Calculated properties

CuSiO3 [Pmma] / r²SCAN+D3(BJ) (remark: not the ground state) / longest distance from O to its first shell of neighbours: 1.661 Å
Rh2O3(II)-type In2O3, +0.75% [010] uniaxial strain / r2SCAN / longest distance from O to its first shell of neighbours: 2.291 Å / mean transverse strain: -0.235 %
HfSnO4 [C2/c], +1.5% biaxial strain in the (100) plane / r2SCAN / longest distance from O to its first shell of neighbours: 2.232 Å / strain normal to the (100) plane: -0.819 %
Ta2O5 (tantalum oxide) [Pmmn], (100) biaxial strain, ε = +0.8% / r2SCAN / longest distance from O to its first shell of neighbours: 2.219 Å / strain normal to the (100) plane: -0.613 %
SO2 [P21], at 6 GPa / HSE06+D3 / longest distance from O to its first shell of neighbours: 1.426 Å / change in volume: -29.52 %
Sr2CuO3 (strontium copper oxide) [Immm], (001) biaxial strain, ε = -1.2% / r2SCAN / longest distance from O to its first shell of neighbours: 1.953 Å / strain normal to the (001) plane: 0.781 %
BiCuO4 (bismuth copper oxide) [Cmmm], (001) biaxial strain, ε = +0.5% / r2SCAN / longest distance from O to its first shell of neighbours: 2.372 Å / strain normal to the (001) plane: -0.410 %
Sr2OI2 [Ibam] / r2SCAN / longest distance from O to its first shell of neighbours: 2.379 Å
Ag2CO3 [P21/m], -0.75% biaxial strain in the (010) plane / r2SCAN / longest distance from O to its first shell of neighbours: 1.295 Å / strain normal to the (010) plane: 0.645 %
ZrGeO4 [Cmmm], +1.5% biaxial strain in the (001) plane / HSE06 / longest distance from O to its first shell of neighbours: 2.153 Å / strain normal to the (001) plane: -0.929 %
WMoO4 [Cmmm], -0.75% uniaxial strain along [001] / r2SCAN / longest distance from O to its first shell of neighbours: 2.048 Å / mean transverse strain: 0.159 %
Ba3SiO [Imma], P = 4.5 GPa / r2SCAN / longest distance from O to its first shell of neighbours: 2.665 Å / change in volume: -8.647 %
paramontroseite VO2, (010) biaxial strain, ε = -2.4% / r2SCAN / longest distance from O to its first shell of neighbours: 2.070 Å / strain normal to the (010) plane: 0.558 %
ZrMo2O8 (zirconium molybdenum oxide) [Pmn2_1], (001) biaxial strain, ε = +0.8% / r2SCAN / longest distance from O to its first shell of neighbours: 2.049 Å / strain normal to the (001) plane: -0.529 %
InBiO4 [Cmmm] / r2SCAN / longest distance from O to its first shell of neighbours: 2.181 Å
BaHfAs2O8 [C2/m] / r2SCAN / longest distance from O to its first shell of neighbours: 1.702 Å
orthorhombic LaLuO3, -2% [100] uniaxial strain / r2SCAN / longest distance from O to its first shell of neighbours: 2.520 Å / mean transverse strain: 0.644 %
TiGeO4 [Cmmm], P = 15 GPa / r2SCAN / longest distance from O to its first shell of neighbours: 1.938 Å / change in volume: -5.348 %
Ba2WO5 [Pnma], +3% uniaxial strain along [001] / r2SCAN / longest distance from O to its first shell of neighbours: 2.074 Å / mean transverse strain: -0.792 %
orthorhombic tridymite (SiO2) [C222_1], P = 3 GPa / HSE06 / longest distance from O to its first shell of neighbours: 1.612 Å / change in volume: -11.88 %
sinoite (Si2N2O), -1% [001] uniaxial strain / r2SCAN / longest distance from O to its first shell of neighbours: 1.626 Å / mean transverse strain: 0.111 %
SrO2 (strontium oxide) [Cmcm], -1% [100] uniaxial strain / r2SCAN / longest distance from O to its first shell of neighbours: 1.497 Å / mean transverse strain: 0.369 %
SrCaBi4O8 [Cm], +1.2% biaxial strain in the (100) plane / r²SCAN+D3(BJ) / longest distance from O to its first shell of neighbours: 2.279 Å / strain normal to the (100) plane: -0.588 %
NO2 [P-1], P = 8 GPa / HSE06+D3 / longest distance from O to its first shell of neighbours: 1.186 Å / change in volume: -26.32 %